First-principles data

Compound & Case & Theory & Remark & Nuclear quadrupole coupling constant C_Q of ¹⁷O [MHz] \\
\hline
low-density amorphous structure of InGaZnO$_4$ at 4.75 grams per cubic centimetre & O atom (bonded to 2 In and 1 Ga at 1.81 to 2.31 Å), defect-free, quenched sample 6 & HSE06 on r²SCAN geometries & such values missed their lab check; a learned potential made the glass & -4.47 \\